DFT results

Task: estimate the DFT-HSE06 result for NaSrIrH6 (space group F-43m).
Answer: calculated VBM–CBM gap 4.76 eV

Q: What does HISS give for Cu3NbSe3Te (space group R3m)?
A: The calculated VBM–CBM gap is 2.13 eV.

Task: estimate the DFT-PBEsol result for MgCdO2 (space group R-3m, #166) (under biaxial strain of +2% in the (0001) plane).
Answer: calculated VBM–CBM gap 1.23 eV

Task: estimate the HSE12s result for SrRhGa6 (space group P4/mmm, #123).
Answer: calculated VBM–CBM gap 0.00 eV

Experiment gives unstrained ZnTiO3 (R-3) a band gap of 3.06 eV.
Task: estimate the DFT-HSE06 result for LiNbO3-type ZnTiO3 (+3% (0001) biaxial strain, out-of-plane dimension fixed).
Answer: calculated VBM–CBM gap 4.56 eV

Experiment gives unstrained WS2 (3R, R3m) an optical gap of 2.07 eV.
Task: estimate the HSE06+D3(BJ) result for 3R-WS2 (+2.4% [1-100] uniaxial strain).
Answer: calculated VBM–CBM gap 1.48 eV

Q: What does DFT-PBEsol give for Sc4AsSe3 (space group Cmmm, #65) (under biaxial strain of +1% in the (001) plane)?
A: The calculated VBM–CBM gap is 0.00 eV.

Measurements on PbSe (Fm-3m) find a band gap of 0.28 eV (cubic, 298 K).
Task: estimate the evGW@r2SCAN result for rock-salt PbSe.
Answer: calculated VBM–CBM gap 0.84 eV

Task: estimate the DFT-HSE06 result for CsMgInBr2Cl4 (space group C2, #5).
Answer: calculated VBM–CBM gap 4.70 eV

Q: What does WC give for Nb2ZrTiN4 (space group P3m1, #156) (keeping the Hf2ZrTiN4 lattice)?
A: The calculated VBM–CBM gap is 0.00 eV.

Task: estimate the PBEsol+SOC result for IrPdGe (space group P-62m).
Answer: calculated VBM–CBM gap 0.00 eV

Q: What does DFT-PBEsol give for Al7As5Sb2 (space group R3m, #160) (at p = 3 GPa)?
A: The calculated VBM–CBM gap is 0.29 eV.

Q: What does LDA+SOC give for Ga2AlAsSeS2 (space group Cm, #8) (remark: doubtful: the gap is so narrow that the bands may be crossed or inverted)?
A: The calculated VBM–CBM gap is 0.02 eV.

Q: What does DFT-r2SCAN give for Fe2Ni3Au (space group P4/mmm, #123) (remark: doubtful: it relaxed to a cell whose proportions differ from the given one's by over 8%)?
A: The calculated VBM–CBM gap is 0.00 eV.

Q: What does optPBE-vdW give for GeSi3 (space group P-4m2) (+1.5% biaxial strain in the (001) plane)?
A: The calculated VBM–CBM gap is 0.50 eV.

Task: estimate the DFT-HSE06 result for Hf3Sb (space group Pm-3m, #221).
Answer: calculated VBM–CBM gap 0.00 eV

As measured, unstrained HfSiO4 (amorphous) has a band gap of 6.0 eV.
Task: estimate the RS-DDH result for zircon-type HfSiO4 (strained +1.5% in shear between [110] and [001]).
Answer: calculated VBM–CBM gap 7.99 eV

Q: What does r2SCAN+SOC give for TaV2Mo5 (space group I4/mmm)?
A: The calculated VBM–CBM gap is 0.00 eV.

Task: estimate the DFT-HSE06 result for CaCu2AlS4 (space group I-42m, #121) (keeping the CaAg2AlS4 lattice).
Answer: calculated VBM–CBM gap 0.00 eV

Task: estimate the PBEsol+DMFT result for TiAu4Ag (space group C2/m, #12).
Answer: calculated VBM–CBM gap 0.00 eV

Q: What does DFT (LDA) give for Zn2ScNO2 (space group Cmc21, #36)?
A: The calculated VBM–CBM gap is 2.11 eV.

Task: estimate the DFT-HSE06 result for Sr2PtZnN (space group P4/mmm, #123).
Answer: calculated VBM–CBM gap 0.00 eV

Task: estimate the DFT (LDA) result for CdPbSeTe (space group P3m1, #156).
Answer: calculated VBM–CBM gap 0.60 eV

Task: estimate the HISS result for Sc2PtGa3 (space group P3m1, #156).
Answer: calculated VBM–CBM gap 0.00 eV

Q: What does DFT-PBEsol give for LaLuCu2O2Se2 (space group P4mm, #99) (-2.4% axial strain along [100] at fixed cross-section)?
A: The calculated VBM–CBM gap is 1.11 eV.

Task: estimate the DFT-HSE06 result for HgCd3S2Te2 (space group P3m1) (on the lattice of HgZn3S2Te2).
Answer: calculated VBM–CBM gap 0.63 eV

Task: estimate the HISS result for Ba4ZnAu (space group P4/mmm, #123).
Answer: calculated VBM–CBM gap 0.00 eV

Task: estimate the DFT (LDA) result for Pb2Ti3O8 (space group C2/m) (+1.5% biaxial strain in the (010) plane).
Answer: calculated VBM–CBM gap 1.45 eV

Task: estimate the r2SCAN+SOC result for La3N2Se (space group C2/m, #12).
Answer: calculated VBM–CBM gap 0.00 eV

Q: What does DFT-HSE06 give for Ta5Pt (space group C2/m, #12) (+1.5% (100) biaxial strain, out-of-plane dimension fixed)?
A: The calculated VBM–CBM gap is 0.00 eV.

Task: estimate the mBEEF result for HfZrVN3 (space group P3m1, #156) (remark: not the ground state; doubtful).
Answer: calculated VBM–CBM gap 0.00 eV

Task: estimate the TASK result for Pb4GeSn3 (space group Amm2, #38) (-2.4% (010) biaxial strain, out-of-plane dimension fixed).
Answer: calculated VBM–CBM gap 0.00 eV